DFT results

[HSE06 hybrid DFT] Mg3HgZn2S6 (space group P1), P1 order with 50% unlike pairs (remark: doubtful: it includes the strain energy of another functional's geometry): total energy with respect to the Cm configuration with 33% unlike-atom pairs = -1.191 meV per atom